Computed values

At the DFT-PBEsol level, Pt$_{3}$AgAu in Cm (R3m-ordered) shows a volume of 15.6 Å³ per atom.
According to DFT-r2SCAN, Mo$_{2}$IrAg$_{2}$Pt$_{3}$ in Pmm2 has an elastic Debye temperature of 289.0 K.